First-principles data

DFT (LDA) run on C10H10O4S2 in P-1 (remark: doubtful: it includes the strain energy of another functional's geometry) finished: formation energy = -0.44 eV/atom
DFT-PBEsol run on V6SnGe in Pm-3 (remark: without LO-TO splitting) finished: highest zone-center phonon = 278 cm-1
rev-vdW-DF2 run on W2TiMoTe8 in Pmm2 finished: calculated band gap = 0.00 eV
DFT-PBEsol run on BaPdBiO6 in P312 finished: density of states within about 0.2 eV of the Fermi level = 0.964 states/eV per atom
HISS+SOC run on CH3Cl in P21/c finished: electron effective mass = 2.42 m_e
DFT (r2SCAN) run on SrMoO3 in Imma, -0.8% isotropic strain within the (001) plane finished: lattice constant a = 5.570 Å, lattice constant b = 7.877 Å, lattice constant c = 5.660 Å, density = 6.194 g/cm³, mean distance to the nearest neighbour = 2.125 Å, longest distance from Sr to its first shell of neighbours = 2.955 Å [experiment: unstrained SrMoO3 (perovskite, Pm-3m): density = 6.12 g/cm³ (from unit-cell volume)]
PET-OMat-S (machine-learned potential) run on Hf2Fe2Ir4CoNi3Ga4 in Fmm2 finished: volume = 14.0 Å³/atom
PBEsol+SOC run on AmOCl in P4/nmm, uniaxial ε_[110] = +2.25%, ε⊥ = 0 finished: largest spin moment on one atom = 5.654 μB, largest orbital moment on one atom, in size = 1.503 μB
rev-vdW-DF2 run on BaAuZn2Ga in I4mm finished: calculated band gap = 0.00 eV
rev-vdW-DF2 run on CrPt3S8 in C2/m finished: density = 6.978 g/cm³, mean distance to the nearest neighbour = 2.384 Å, lattice constant a = 9.763 Å, lattice constant b = 7.094 Å, lattice constant c = 7.835 Å, β of the conventional cell = 128.4 °
MACE-MPA-0 (machine-learned potential) run on MgCd2Zn4Te7 in R3m, -0.75% biaxial strain in the (0001) plane finished: volume = 32.1 Å³/atom
DFT (r2SCAN) run on Ga4AlBAs6 in P3m1 (remark: doubtful: the gap is so narrow that the bands may be inverted) finished: hole mass (harmonic mean over directions) = 0.130 m_e
DFT (LDA) run on Hf2PdS6 in P-1 (remark: doubtful: it includes the strain energy of another functional's geometry) finished: formation energy = -1.16 eV/atom
DFT (LDA) run on α-LiIO3 finished: electron effective mass = 0.58 m_e
PET-OMat-S (machine-learned potential) run on FeNi5Al2 in I4/mmm finished: bulk modulus = 165 GPa
r²SCAN+rVV10 run on TaS2 in Fmm2 finished: density of states within about 0.2 eV of the Fermi level = 0.743 states/eV per atom, mean Fermi velocity = 2.717 10⁵ m/s